First-principles data

a-InGaZnO4 obtained at a quenching rate of 3 K ps⁻¹, O atom (bonded to 2 Ga and 1 Zn at 1.80 to 1.98 Å), melt-quench model no. 5, without defects by LAK on r2SCAN geometries (remark: such values missed their lab check; a learned potential made the glass; the sign means little, as η is near 1) => ¹⁷O quadrupolar coupling constant C_Q -4.03 MHz